DFT results

MgCoNi (Amm2) by DFT-r2SCAN => incompressibility 127 GPa
corundum-type Mg₄Ta₂O₉ by DFT-HSE06 => computed lowest direct bandgap 5.97 eV, computed electronic band gap Eg with SOC included 5.91 eV
SrSiO3 (P-1) by DFT-r2SCAN => magnetic moment per atom 0.0 μB/atom
HfVH4 (P4/mmm) by derived from the RPA on formation and cohesion (on r2SCAN's orbitals) => random-phase approximation (RPA) formation energy E_f normalized per H atom -0.405 eV
Sr₃Fe₂O₅ (Immm) by derived from the RPA on the spins' coupling (on r2SCAN+U's orbitals) => RPA energy of the ferromagnetic state relative to the most stable antiparallel order 109 meV per magnetic atom
Fe7Ni5 (Cmmm) by r2SCAN+DMFT at 600 K with a fixed double counting => magnetic-ion contribution to the states at the poorer edge of the DMFT gap (0 if there is no gap or a wide band sets it) 0.00 %, DMFT average long-lived local moment per Fe atom 1.88 Bohr magnetons
Sr2Ca2P2O (I4/mmm), (001) surface by r2SCAN+rVV10 => IP 3.0 eV
Ag₂PbGeS₄ (Ama2) by DFT-r2SCAN => computed energy gap 1.7 eV [measured: band gap = 1.68 eV (orthorhombic)]
chalcopyrite AgGaSe₂ by DFT-r2SCAN => ΔHf -0.5 eV per atom [measured: formation enthalpy = -239.4 kJ/mol (298 K, EMF)]
Rb₂Sr₃I₈ (C2/m) by DFT-r2SCAN => ΔHf -1.9 eV per atom
Na3ScBr6 (P-31c) by DFT-r2SCAN => mass density 3.29 g cm⁻³, formation energy with respect to competing phases 6 meV/atom, E_coh per atom 3.39 eV per atom
Mn₁₂Ge₅ (R32) by DFT-r2SCAN => elastic shear modulus 40 GPa, Young's modulus 102 GPa
Y2Hf2N3 (C2/m), (201) surface by DFT-r2SCAN => WF 3.2 eV
RaCaFe4O7 (Cc) by the RPA on the spins' coupling (on r2SCAN+U's orbitals) => energy of antiparallel relative to parallel spins in the random phase approximation -141 meV per magnetic atom
Ba₂SiS₄ (Pnma) by DFT-r2SCAN => volume 27 Å³/atom
LaMn₃Cr₄O₁₂ (Im3̄) by r2SCAN+U => volume 10 Å³/atom